Simulation summary

1. Sc2Pd4GeSi (Amm2): DFT-r2SCAN per-atom electron population of the occupied Ge(4p) states 3.0, normalized first moment of the occupied Ge 4p projected density of states about E_F -3.87 eV, per-atom electron population of the occupied Si(3p) states 2.9, normalized first moment of the occupied Si 3p projected density of states about E_F -4.02 eV
2. CaAgGe2 (P21/m): DFT-r2SCAN mean Ca Bader volume 14.5 Å^3, mean Ag Bader volume 20.6 Å^3, mean Ge Bader volume 24.9 Å^3
3. Ir3PtAl4 (P4/mmm): DFT-r2SCAN mean atomic volume 14 Å³/atom
4. Sc4Sb2PSe (P2/m): DFT-r2SCAN NN Sc–P separation 2.69 Å, NN Sc–Se separation 2.78 Å, NN Sc–Sb separation 2.86 Å